Q: What does HSE06 on r2SCAN geometries give for an In atom (bonded to 5 O; 2.93 Å from the defect) at an O vacancy (charge +2; the missing O was bonded to 3 In and 1 Zn; nearest metals In at 2.5 Å, In at 2.6 Å, Zn at 2.7 Å, In at 2.9 Å and In at 3.4 Å) in amorphous In-Ga-Zn-O (In:Ga:Zn = 3:1:1) (remark: such values missed their lab check, which had only other elements; a learned potential made the glass)?
A: The ¹¹⁵In nuclear quadrupole coupling constant (C_Q) is 395 MHz.

Task: estimate the HSE06 on r2SCAN geometries result for an In atom (bonded to 6 O; 3.50 Å from the defect) at an O vacancy (charge +2; the missing O was bonded to 2 In and 2 Ga; nearest metals In at 2.2 Å, Ga at 2.3 Å, Ga at 2.4 Å, In at 2.7 Å and Ga at 3.3 Å) in amorphous InGaZnO₄ (a-InGaZnO₄) (remark: such values missed their lab check, which had only other elements; a learned potential made the glass).
Answer: ¹¹⁵In nuclear quadrupole coupling constant (C_Q) 188 MHz

Task: estimate the HSE06 on r2SCAN geometries result for an In atom (bonded to 6 O; 3.57 Å from the defect) at interstitial H (charge -1; as H on metal; nearest metals Ga at 1.6 Å, In at 2.6 Å, Ga at 2.7 Å, Zn at 2.7 Å and Ga at 2.8 Å) in amorphous In-Ga-Zn-O (In:Ga:Zn = 2:1:1) (remark: such values missed their lab check, which had only other elements; a learned potential made the glass; usually not the lowest form at this charge).
Answer: ¹¹⁵In nuclear quadrupole coupling constant (C_Q) 179 MHz

Q: What does r2SCAN give for an In atom (bonded to 6 O; 3.44 Å from the defect) at an O vacancy with one H 5.5 Å away (charge +1; as H on metal; the missing O was bonded to 1 In and 2 Ga; the metals nearest to the vacant site are Ga at 1.8 Å, Ga at 2.1 Å, In at 2.3 Å, Ga at 2.8 Å and Ga at 3.3 Å) in amorphous In-Ga-Zn-O (In:Ga:Zn = 2:3:1) (remark: such values missed their lab check, which had only other elements; a learned potential made the glass)?
A: The ¹¹⁵In nuclear quadrupole coupling constant (C_Q) is -298 MHz and the asymmetry parameter η of the electric field gradient tensor is 0.69.

Q: What does HSE06 on r2SCAN geometries give for an In atom (bonded to 6 O; 2.61 Å from the defect) at interstitial H (charge -1; as a hydroxyl; nearest metals In at 2.6 Å, In at 2.7 Å, In at 2.7 Å, In at 2.8 Å and In at 2.9 Å) in amorphous In₂O₃ (a-In₂O₃) (remark: such values missed their lab check, which had only other elements; a learned potential made the glass; it may ionize in a larger cell; metals trap two of the electrons, and in HSE06 such forms are almost never as stable as charge +1; includes a lasting rearrangement of the glass)?
A: The ¹¹⁵In nuclear quadrupole coupling constant (C_Q) is 255 MHz.

Task: estimate the HSE06 on r2SCAN geometries result for an In atom (bonded to 6 O; 2.94 Å from the defect) at an O vacancy holding two H (charge +2; as one H on metal and a hydroxyl; the missing O was bonded to 3 Ga; nearest metals Ga at 1.9 Å, Ga at 2.0 Å, Ga at 2.4 Å, In at 3.3 Å and Ga at 3.3 Å) in amorphous indium gallium oxide with an atomic In:Ga ratio of 1:1 (remark: such values missed their lab check, which had only other elements; a learned potential made the glass; the sign means little, as η is near 1).
Answer: ¹¹⁵In nuclear quadrupole coupling constant (C_Q) 73 MHz

Task: estimate the r2SCAN result for an In atom (bonded to 7 O; 3.79 Å from the defect) at an O vacancy holding one H (charge +1; as H on metal; the missing O was bonded to 1 Ga and 3 Zn; nearest metals Zn at 2.0 Å, Zn at 2.2 Å, Ga at 2.3 Å, Zn at 2.7 Å and Zn at 3.3 Å) in amorphous In-Ga-Zn oxide (In:Ga:Zn = 2:1:2) (remark: such values missed their lab check, which had only other elements; a learned potential made the glass).
Answer: ¹¹⁵In nuclear quadrupole coupling constant (C_Q) -86 MHz and asymmetry parameter η of the electric field gradient tensor 0.54

Q: What does LAK on r2SCAN geometries give for an In atom (bonded to 5 O and 1 H; to 5 O without the defect; 1.94 Å from the defect) at interstitial H (charge -1; as H on metal; nearest metals In at 1.8 Å, In at 1.9 Å, Ga at 2.8 Å, In at 3.1 Å and In at 3.4 Å) in amorphous In-Ga oxide (In:Ga = 3:1) (remark: such values missed their lab check, which had only other elements; a learned potential made the glass; usually not the lowest form at this charge)?
A: The ¹¹⁵In nuclear quadrupole coupling constant (C_Q) is 133 MHz.

Task: estimate the r2SCAN result for an In atom (bonded to 7 O; 2.95 Å from the defect) at interstitial H (charge -1; as H on metal; nearest metals Ga at 1.5 Å, Ga at 1.9 Å, Ga at 2.8 Å, In at 3.0 Å and Ga at 3.1 Å) in amorphous In-Ga oxide (In:Ga = 1:2) (remark: such values missed their lab check, which had only other elements; a learned potential made the glass; usually not the lowest form at this charge).
Answer: ¹¹⁵In nuclear quadrupole coupling constant (C_Q) -88 MHz and asymmetry parameter η of the electric field gradient tensor 0.53

Q: What does HSE06 on r2SCAN geometries give for an In atom (with a share of the trapped electrons; neighbours O at 2.11, 2.17, 2.24, 2.26 and 2.34 Å; nearest metal In at 2.91 Å; 2.42 Å from the defect) at an O vacancy holding one H (charge -1; as H on metal; the missing O was bonded to 4 In; nearest metals In at 2.0 Å, In at 2.2 Å, In at 2.3 Å, In at 2.4 Å and Zn at 3.3 Å) in amorphous In-Zn oxide (In:Zn = 5:1) (remark: such values missed their lab check, which had only other elements; a learned potential made the glass; it may ionize in a larger cell; metals trap two of the electrons, and in HSE06 such forms are almost never as stable as charge +1)?
A: The ¹¹⁵In nuclear quadrupole coupling constant (C_Q) is 199 MHz and the asymmetry parameter η of the electric field gradient tensor is 0.50.

Task: estimate the r2SCAN result for an In atom (bonded to 5 O at 2.07 to 2.28 Å) in amorphous In-Ga-Zn-O (In:Ga:Zn = 1:1:4) (quenched structure 6, no defects) (remark: such values missed their lab check, which had only other elements; a learned potential made the glass).
Answer: ¹¹⁵In nuclear quadrupole coupling constant (C_Q) -276 MHz and asymmetry parameter η of the electric field gradient tensor 0.30

Q: What does r2SCAN give for an In atom (bonded to 5 O at 2.09 to 2.25 Å) in amorphous indium zinc oxide with an atomic In:Zn ratio of 2:1 (quenched structure 6, no defects) (remark: such values missed their lab check, which had only other elements; a learned potential made the glass)?
A: The ¹¹⁵In nuclear quadrupole coupling constant (C_Q) is -219 MHz and the asymmetry parameter η of the electric field gradient tensor is 0.78.